Calculated properties

the reaction CH3CHC(O)CCHC* → CH2CHC(O)CCHC* + H* on Mo(110) by harmonic transition-state theory on rev-vdW-DF2 (remark: this method missed its lab check on barriers) → log10(k_f/s⁻¹) at 200 °C 10.8, log10(k_f/s⁻¹) at 300 °C 11.2, log10(k_f/s⁻¹) at 400 °C 11.5, log10(k_rev/s⁻¹) at 300 °C, per site at unit coverages 5.4
step in which adsorbed CH2CHCH2 and adsorbed O react to give adsorbed CH2CCH2 and adsorbed OH on Cu(111) by harmonic transition-state theory on rev-vdW-DF2 (remark: this method missed its lab check on barriers) → common logarithm of the rate constant of the forward reaction in s⁻¹ per site, at 200 °C and unit coverages 2.5, common logarithm of the rate constant of the forward reaction in s⁻¹ per site, at 300 °C and unit coverages 4.3, common logarithm of the rate constant of the forward reaction in s⁻¹ per site, at 400 °C and unit coverages 5.6, log10(k_rev/s⁻¹) at 300 °C, per site at unit coverages 7.1
SiHCl(ads) → SiCl(ads) + H(ads) on Si-terminated PtSi(011) (axes b < a < c) by harmonic transition-state theory on optB88-vdW//rev-vdW-DF2 (remark: the same calculation in rev-vdW-DF2 missed its lab check on barriers) → log10(k_f/s⁻¹) at 200 °C 8.3, log10(k_f/s⁻¹) at 300 °C 9.2, log10(k_f/s⁻¹) at 400 °C 9.8, log10(k_rev/s⁻¹) at 300 °C, per site at unit coverages 5.5
H atom transfer from adsorbed (CH3)3CNH to the Si-terminated TaSi2(10-12) surface, leaving (CH3)3CN* by harmonic transition-state theory on optB88-vdW//rev-vdW-DF2 (remark: the same calculation in rev-vdW-DF2 missed its lab check on barriers) → log10(k_f/s⁻¹) at 200 °C 2.6, log10(k_f/s⁻¹) at 300 °C 4.5, log10(k_f/s⁻¹) at 400 °C 5.8, log10(k_rev/s⁻¹) at 300 °C, per site at unit coverages 4.0
dissociation of adsorbed CH2C into adsorbed CHC and an adsorbed H atom on Ni-terminated δ-Ni2Si(100) (axes b < a < c) by harmonic transition-state theory on RPBE//rev-vdW-DF2 → log10(k_f/s⁻¹) at 200 °C 2.7, log10(k_f/s⁻¹) at 300 °C 4.7, log10(k_f/s⁻¹) at 400 °C 6.1, log10(k_rev/s⁻¹) at 300 °C, per site at unit coverages 7.8
the reaction Ni(CO)4* → Ni(CO)3* + CO* on Al/Ni-terminated NiAl(110) precovered with 3.2 CH3 per nm², 0.94 nm² cell by harmonic transition-state theory on rev-vdW-DF2 (remark: this method missed its lab check on clean surfaces' barriers; it may split as it lands; may be too fast, as any rise to the separated fragments isn't counted) → log10(k_f/s⁻¹) at 200 °C 11.6, log10(k_f/s⁻¹) at 300 °C 11.8, log10(k_f/s⁻¹) at 400 °C 11.9
reaction Al(CH3)(Cp)* → Al(CH3)* + (Cp)* on Al-terminated Al3Ti(110) by harmonic transition-state theory on r²SCAN+rVV10//rev-vdW-DF2 (remark: the same calculation in rev-vdW-DF2 missed its lab check on barriers) → log10(k_f/s⁻¹) at 200 °C 10.3, log10(k_f/s⁻¹) at 300 °C 10.7, log10(k_f/s⁻¹) at 400 °C 11.1, log10(k_rev/s⁻¹) at 300 °C, per site at unit coverages 9.0
F atom transfer from adsorbed SiCl2F to the Si-terminated NiSi2(111) surface, leaving SiCl2* by harmonic transition-state theory on optB88-vdW//rev-vdW-DF2 (remark: the same calculation in rev-vdW-DF2 missed its lab check on barriers) → log10(k_f/s⁻¹) at 200 °C 0.7, log10(k_f/s⁻¹) at 300 °C 2.7, log10(k_f/s⁻¹) at 400 °C 4.2, log10(k_rev/s⁻¹) at 300 °C, per site at unit coverages 4.1
the reaction SiClN(C(CH3)(NCH3))(CH3)* → SiN(C(CH3)(NCH3))(CH3)* + Cl* on Si-terminated IrSi(011) (axes b < a < c) by harmonic transition-state theory on RPBE//rev-vdW-DF2 (remark: the saddle has no imaginary mode on a rigid slab) → log10(k_f/s⁻¹) at 200 °C 6.8, log10(k_f/s⁻¹) at 300 °C 7.7, log10(k_f/s⁻¹) at 400 °C 8.4, log10(k_rev/s⁻¹) at 300 °C, per site at unit coverages 4.3
splitting of surface-bound CHNH2 into surface-bound CHNH and one hydrogen adatom on the (001) face of beta-Mo2N terminated by molybdenum and nitrogen by harmonic transition-state theory on RPBE//rev-vdW-DF2 → log10(k_f/s⁻¹) at 200 °C 5.6, log10(k_f/s⁻¹) at 300 °C 6.9, log10(k_f/s⁻¹) at 400 °C 7.8, log10(k_rev/s⁻¹) at 300 °C, per site at unit coverages 0.9
step in which adsorbed CH3CH and adsorbed O react to give adsorbed CH2CH and adsorbed OH on Ir(111) by harmonic transition-state theory on rev-vdW-DF2 (remark: this method missed its lab check on barriers) → common logarithm of the rate constant of the forward reaction in s⁻¹ per site, at 200 °C and unit coverages 2.6, common logarithm of the rate constant of the forward reaction in s⁻¹ per site, at 300 °C and unit coverages 4.4, common logarithm of the rate constant of the forward reaction in s⁻¹ per site, at 400 °C and unit coverages 5.7, log10(k_rev/s⁻¹) at 300 °C, per site at unit coverages 4.3
step in which adsorbed CHCHC and adsorbed O react to give adsorbed CCHC and adsorbed OH on Ru(0001) by harmonic transition-state theory on optB88-vdW//rev-vdW-DF2 (remark: the same calculation in rev-vdW-DF2 missed its lab check on barriers) → common logarithm of the rate constant of the forward reaction in s⁻¹ per site, at 200 °C and unit coverages -4.6, common logarithm of the rate constant of the forward reaction in s⁻¹ per site, at 300 °C and unit coverages -1.5, common logarithm of the rate constant of the forward reaction in s⁻¹ per site, at 400 °C and unit coverages 0.7, log10(k_rev/s⁻¹) at 300 °C, per site at unit coverages 5.5
H–I bond cleavage in adsorbed HI, leaving H* and I*, on tetragonal MoSi2(112) with Si termination by harmonic transition-state theory on optB88-vdW//rev-vdW-DF2 (remark: the same calculation in rev-vdW-DF2 missed its lab check on barriers) → log10(k_f/s⁻¹) at 200 °C 11.8, log10(k_f/s⁻¹) at 300 °C 11.8, log10(k_f/s⁻¹) at 400 °C 11.8, log10(k_rev/s⁻¹) at 300 °C, per site at unit coverages -3.0, log10 of the reactive sticking coefficient at 300 °C -0.2
decomposition of adsorbed CCHCHC(C)O to adsorbed CHCHC and adsorbed CCO on the Rh(211) surface by harmonic transition-state theory on rev-vdW-DF2 (remark: this method missed its lab check on barriers) → log10(k_f/s⁻¹) at 200 °C 2.4, log10(k_f/s⁻¹) at 300 °C 4.4, log10(k_f/s⁻¹) at 400 °C 5.8, log10(k_rev/s⁻¹) at 300 °C, per site at unit coverages 2.3
Al(CH3)3* + Ti(CH3)Cl3* ⟶ Al(CH3)3Cl* + Ti(CH3)Cl2* step at the Al-terminated γ-TiAl (110) slab by harmonic transition-state theory on optB88-vdW//rev-vdW-DF2 (remark: the same calculation in rev-vdW-DF2 missed its lab check on barriers; close to its periodic image, so may depend on the cell's size; only an estimate, as no saddle converged; further bonds break past the saddle) → common logarithm of the rate constant of the forward reaction in s⁻¹ per site, at 200 °C and unit coverages -1.3, common logarithm of the rate constant of the forward reaction in s⁻¹ per site, at 300 °C and unit coverages 1.1, common logarithm of the rate constant of the forward reaction in s⁻¹ per site, at 400 °C and unit coverages 2.7, log10(k_rev/s⁻¹) at 300 °C, per site at unit coverages 5.1
CoH(PF2)(PF3)* → Co(PF2)(PF3)* + H* on Al/Co-terminated CoAl(110) by harmonic transition-state theory on RPBE//rev-vdW-DF2 → log10(k_f/s⁻¹) at 200 °C 12.2, log10(k_f/s⁻¹) at 300 °C 12.4, log10(k_f/s⁻¹) at 400 °C 12.6, log10(k_rev/s⁻¹) at 300 °C, per site at unit coverages 12.1
the reaction Al(CH3CH(CH2)CH3)(EtCp)* → Al(CH3CH(CH2)CH3)* + (EtCp)* on Al/Ir-terminated IrAl(110) by harmonic transition-state theory on optB88-vdW//rev-vdW-DF2 (remark: the same calculation in rev-vdW-DF2 missed its lab check on barriers) → log10(k_f/s⁻¹) at 200 °C 11.2, log10(k_f/s⁻¹) at 300 °C 11.6, log10(k_f/s⁻¹) at 400 °C 11.9, log10(k_rev/s⁻¹) at 300 °C, per site at unit coverages 9.7
the reaction SiHI3* → SiHI2* + I* on Si-terminated C54-TiSi2(111) by harmonic transition-state theory on r²SCAN+rVV10//rev-vdW-DF2 (remark: the same calculation in rev-vdW-DF2 missed its lab check on barriers) → log10(k_f/s⁻¹) at 200 °C 9.3, log10(k_f/s⁻¹) at 300 °C 9.8, log10(k_f/s⁻¹) at 400 °C 10.3, log10(k_rev/s⁻¹) at 300 °C, per site at unit coverages 0.2, log10 of the reactive sticking coefficient at 300 °C -2.2
elementary step RhCl(PF3)2* + AlH2* → Rh(PF3)2* + AlH2Cl* on Al/Rh-terminated RhAl(110) by harmonic transition-state theory on rev-vdW-DF2 (remark: this method missed its lab check on barriers; the barrier may be far too high, as the path may not begin at the reactant's lowest pose; no saddle was found on the path) → common logarithm of the rate constant of the forward reaction in s⁻¹ per site, at 200 °C and unit coverages 5.8, common logarithm of the rate constant of the forward reaction in s⁻¹ per site, at 300 °C and unit coverages 7.1, common logarithm of the rate constant of the forward reaction in s⁻¹ per site, at 400 °C and unit coverages 8.0, log10(k_rev/s⁻¹) at 300 °C, per site at unit coverages -5.9
Ta(NH)I2*-to-Ta(HI)NI* step on an ε-TaN(10-11) slab terminated by N atoms by harmonic transition-state theory on r²SCAN+rVV10//rev-vdW-DF2 (remark: the same calculation in rev-vdW-DF2 missed its lab check on barriers) → log10(k_f/s⁻¹) at 200 °C -15.3, log10(k_f/s⁻¹) at 300 °C -10.2, log10(k_f/s⁻¹) at 400 °C -6.7, decadic logarithm of the backward rate coefficient in s⁻¹ at 300 °C 7.0
the reaction Al(N(CH3)2)3* + ScBr3* → Al(N(CH3)2)3Br* + ScBr2* on Al/Sc-terminated Al3Sc(111) by harmonic transition-state theory on RPBE//rev-vdW-DF2 → common logarithm of the rate constant of the forward reaction in s⁻¹ per site, at 200 °C and unit coverages -1.6, common logarithm of the rate constant of the forward reaction in s⁻¹ per site, at 300 °C and unit coverages 0.5, common logarithm of the rate constant of the forward reaction in s⁻¹ per site, at 400 °C and unit coverages 2.1, log10(k_rev/s⁻¹) at 300 °C, per site at unit coverages 13.1
CH3CH2CH2CH* → CH3CH2CH2C* + H* on Ni/Si-terminated NiSi(111) by harmonic transition-state theory on r²SCAN+rVV10//rev-vdW-DF2 (remark: the same calculation in rev-vdW-DF2 missed its lab check on barriers) → log10(k_f/s⁻¹) at 200 °C 1.9, log10(k_f/s⁻¹) at 300 °C 3.9, log10(k_f/s⁻¹) at 400 °C 5.3, log10(k_rev/s⁻¹) at 300 °C, per site at unit coverages 2.5
reaction Ti(CH3CH(CH3)OH)(CH3CH(CH3)O)3(NH)* → Ti(CH3CH(CH3)O)3(NH)* + CH3CH(CH3)OH* on N/Ti-terminated TiN(100) by harmonic transition-state theory on r²SCAN+rVV10//rev-vdW-DF2 (remark: the same calculation in rev-vdW-DF2 missed its lab check on barriers) → log10(k_f/s⁻¹) at 200 °C 8.2, log10(k_f/s⁻¹) at 300 °C 9.1, log10(k_f/s⁻¹) at 400 °C 9.7, log10(k_rev/s⁻¹) at 300 °C, per site at unit coverages 7.1
the reaction TaCl5* + AlCl3* → AlCl4* + TaCl4* on Al-terminated Al3Ta(110) by harmonic transition-state theory on r²SCAN+rVV10//rev-vdW-DF2 (remark: the same calculation in rev-vdW-DF2 missed its lab check on barriers; close to its periodic image, so may depend on the cell's size; the barrier may be too low, as DFT didn't follow the whole path) → common logarithm of the rate constant of the forward reaction in s⁻¹ per site, at 200 °C and unit coverages 3.4, common logarithm of the rate constant of the forward reaction in s⁻¹ per site, at 300 °C and unit coverages 4.9, common logarithm of the rate constant of the forward reaction in s⁻¹ per site, at 400 °C and unit coverages 6.0
reaction cyclo[CH2CH2CHCHCH]* → CpH* + H* on Si-terminated TiSi(210) (axes b < c < a) by harmonic transition-state theory on rev-vdW-DF2 (remark: this method missed its lab check on barriers) → log10(k_f/s⁻¹) at 200 °C 7.6, log10(k_f/s⁻¹) at 300 °C 8.5, log10(k_f/s⁻¹) at 400 °C 9.1, log10(k_rev/s⁻¹) at 300 °C, per site at unit coverages 9.0
SiCl* + H* → HCl* + Si* on NbSi2 (10-12), Si-terminated surface by harmonic transition-state theory on optB88-vdW//rev-vdW-DF2 (remark: the same calculation in rev-vdW-DF2 missed its lab check on barriers) → common logarithm of the rate constant of the forward reaction in s⁻¹ per site, at 200 °C and unit coverages -6.7, common logarithm of the rate constant of the forward reaction in s⁻¹ per site, at 300 °C and unit coverages -3.2, common logarithm of the rate constant of the forward reaction in s⁻¹ per site, at 400 °C and unit coverages -0.8, log10(k_rev/s⁻¹) at 300 °C, per site at unit coverages 8.2
CH2NC* → CH2* + CN* on Co/Si-terminated CoSi(100) by harmonic transition-state theory on rev-vdW-DF2 (remark: this method missed its lab check on barriers) → log10(k_f/s⁻¹) at 200 °C 3.1, log10(k_f/s⁻¹) at 300 °C 4.9, log10(k_f/s⁻¹) at 400 °C 6.2, log10(k_rev/s⁻¹) at 300 °C, per site at unit coverages 4.5
CH3CH(CH3)NC(CH3)O* dissociation to CH3CH(CH2)NC(CH3)O* + H* at the (0001) surface of cobalt by harmonic transition-state theory on r²SCAN+rVV10//rev-vdW-DF2 (remark: the same calculation in rev-vdW-DF2 missed its lab check on barriers) → log10(k_f/s⁻¹) at 200 °C 3.4, log10(k_f/s⁻¹) at 300 °C 5.0, log10(k_f/s⁻¹) at 400 °C 6.1, log10(k_rev/s⁻¹) at 300 °C, per site at unit coverages 4.7
reaction Hf(HN(CH3)2)(N(CH3)2)(NH)* → Hf(N(CH3)2)(NH)* + HN(CH3)2* on Hf/N-terminated HfN(100) by harmonic transition-state theory on RPBE//rev-vdW-DF2 (remark: the program warned about an electronic state) → log10(k_f/s⁻¹) at 200 °C 5.4, log10(k_f/s⁻¹) at 300 °C 6.8, log10(k_f/s⁻¹) at 400 °C 7.8, log10(k_rev/s⁻¹) at 300 °C, per site at unit coverages 8.5
H atom transfer from adsorbed SiHCl to the Si-terminated Mo3Si(110) surface, leaving SiCl* by harmonic transition-state theory on optB88-vdW//rev-vdW-DF2 (remark: the same calculation in rev-vdW-DF2 missed its lab check on barriers) → log10(k_f/s⁻¹) at 200 °C 10.3, log10(k_f/s⁻¹) at 300 °C 10.8, log10(k_f/s⁻¹) at 400 °C 11.2
reaction Ru(acac)(CO)2* → Ru(acac)(CO)* + CO* on Al-terminated RuAl(100), acac: acetylacetonate by harmonic transition-state theory on optB88-vdW//rev-vdW-DF2 (remark: the same calculation in rev-vdW-DF2 missed its lab check on barriers) → log10(k_f/s⁻¹) at 200 °C -2.7, log10(k_f/s⁻¹) at 300 °C 0.1, log10(k_f/s⁻¹) at 400 °C 2.1, log10(k_rev/s⁻¹) at 300 °C, per site at unit coverages 6.7